PBEsol on HSE06 geometries run on monoclinic ZrO₂ (P2₁/c), H in an interstitial position, charge 0, spin 1/2, about C1 symmetry, nucleus: Zr with 7 O at 2.05 to 2.29 Å, 3.32 Å from the atom with the most spin (remark: hardly checked against measurements for such a metal; this charge is never the stable one; the orbital term is left out, and may be large; the isotropic part lacks core polarization) finished: axial ⁹¹Zr hyperfine coupling b (A∥ = a + 2b) = -1.96 MHz
HSE06 run on monoclinic ZrHfO₄ (Pc), H in an interstitial position, polar orthorhombic phase, Hf and Zr in alternate (001) planes, charge 0, spin 1/2, about C1 symmetry, nucleus: Zr with 7 O at 2.05 to 2.25 Å, 3.53 Å from the atom with the most spin (remark: hardly checked against measurements for such a metal; this charge is never the stable one; the orbital term is left out, and may be large; the isotropic part lacks core polarization) finished: axial ⁹¹Zr hyperfine coupling b (A∥ = a + 2b) = 1.00 MHz